Calculated properties

## Mg4Te3Se (P-4m2)
HSE06+D3 results
calculated minimum direct band gap: 3.16 eV
calculated band gap including spin-orbit coupling: 2.88 eV
mass per unit volume: 3.85 g/cc
ΔE vs. competing phases: 85 meV/atom

## ZnBeO2 (zinc beryllium oxide) (I-42d, No. 122)
r2SCAN+rVV10 results
calculated minimum direct band gap: 3.33 eV

## La3VO6 (lanthanum vanadium oxide) (Cmc21, No. 36)
hybrid DFT (HSE06) results
calculated minimum direct band gap: 2.59 eV
mass per unit volume: 5.88 g/cc
ΔE vs. competing phases: 55 meV/atom

## Ag3Sn2Si3P6 (I-43m, No. 217)
hybrid DFT (HSE06) results
calculated minimum direct band gap: 0.55 eV

## TlLa5Se8 (thallium lanthanum selenide) (I-4, No. 82)
hybrid DFT (HSE06) results
calculated minimum direct band gap: 2.28 eV

## Cu2ZnSiSeS3 (Cm, No. 8)
hybrid DFT (HSE06) results
calculated minimum direct band gap: 2.26 eV
mass per unit volume: 4.32 g/cc
ΔE vs. competing phases: 12 meV/atom

## copper(II) chromate (CuCrO4) (Cmcm, No. 63)
hybrid DFT (HSE06) results
calculated minimum direct band gap: 3.40 eV
mass per unit volume: 4.09 g/cc
ΔE vs. competing phases: 57 meV/atom

## Cu2Al2Te3S (C2, No. 5)
hybrid DFT (HSE06) results
calculated minimum direct band gap: 2.05 eV
calculated band gap including spin-orbit coupling: 1.93 eV